Within derived from diffusion Monte Carlo on cohesion (with LDA's fixed nodes) and from the RPA on formation and cohesion (on r²SCAN's orbitals), CaBa₂B₆O₁₂ (R3̄, no. 148) is found to have a cohesive energy missed by the RPA of 0.32 eV/atom.

Mg2CdTe3 (Cc) was studied in r²SCAN, where its calculated electronic band gap equals 2.37 eV.

Within HSE06+D3, TlSe-type TlInTe2 (I4/mcm) is found to have a calculated smallest direct gap of 0.86 eV, a calculated band-gap energy (incl. SOC) of 0.54 eV, a ρ_calc of 7.77 g cm⁻³ and an energy relative to competing phases of -87 meV/atom. When TlInTe2 (I4/mcm) is measured, the band gap is 0.86 eV (indirect).

Within r²SCAN, Mn₃As₂ (C2/m, no. 12) is found to have a ρ_calc of 6.12 g cm⁻³, an energy relative to competing phases of 31 meV/atom, an atomisation energy per atom of 3.48 eV/atom and a DOS at E_F of 0.30 per eV per atom.

Within r²SCAN, PrMg2Ni (Cmcm) is found to have a shear elastic modulus of 26 GPa and a Young's modulus of 66 GPa.

NbPt6Ga (Fm-3m) was studied in r²SCAN, where its net magnetic moment μ equals 0.00 μB per atom.

Within r²SCAN+rVV10, SnP₂Se₆ (R3, no. 146) is found to have a shear elastic modulus of 15 GPa and a Young's modulus of 37 GPa.

Within r²SCAN, the (010) surface of VMnB3 (Cmcm) is found to have a γ_surf of 2.38 J/m^2.